LAK on r2SCAN geometries run on reduced-density amorphous InGaZnO4 (ρ = 5.53 g cm⁻³), O atom (bonded to 2 Ga and 1 Zn; 3.22 Å from the defect) at interstitial H (charge -1; as H on metal; nearest metals In at 1.8 Å, In at 2.3 Å, Ga at 3.2 Å, Zn at 3.5 Å and Ga at 3.5 Å) (remark: such values missed their lab check; a learned potential made the glass; usually not the lowest form at this charge) finished: quadrupole coupling C_Q of ¹⁷O = 4.89 MHz